Within revPBE, Na₂CdSnSe₄ (C2/m, monoclinic) (remark: doubtful: it includes the strain energy of another functional's geometry) is found to have a formation enthalpy of -0.65 eV per atom.
the WSiC₂ (112̄0) surface (P3m1, trigonal) (film thickness 4.6 Å) was studied in GGA-PBEsol, where its electronic density of states near the Fermi level (within about 0.2 eV) equals 0.426 states/eV per atom.